## H-passivated Si(100)-2×1 surface made up of H–Si–Si–H dimers, band of the Si-H stretch of SiH bonded to three Si (2 modes per cell) at the reacting site after the step Si-H* + RuCp2 → Si-Ru(C5H5)* + CpH, 1.2 nm² cell
rev-vdW-DF2 results
remark: not checked against measurements; the product may have lower forms
infrared band strength per cell for out-of-plane polarisation: 24 km/mol

## SiO₂ (amorphous, surface OH: 4.1 nm⁻²), band of the symmetric C-H stretch of CH3 bonded to O (2 modes per cell) at the reacting site after the step O-H* + Si(nPr)(OMe)3 → O-Si(nPr)(OMe)2* + MeOH, 1.5 nm² cell
rev-vdW-DF2 results
remark: not checked against measurements; one small patch, and a learned potential made the glass; the product may have lower forms
infrared band strength per cell for out-of-plane polarisation: 23 km/mol

## β-Si3N4(0001) with 6.0 NH2 and 6.0 NH per nm², band of the bend of CH bonded to two C and Hf (mixed with the C-C stretch of CH bonded to two C and Hf; the highest in wavenumber of 5 such; 2 modes per cell) at the reacting site after the step N-H* + HfCp(NMe2)3 → N-Hf(C5H5)(NMe2)2* + HNMe2, 1.5 nm² cell
r2SCAN+rVV10 results
remark: not checked against measurements; the product may have lower forms
infrared band strength per cell for out-of-plane polarisation: 0.6 km/mol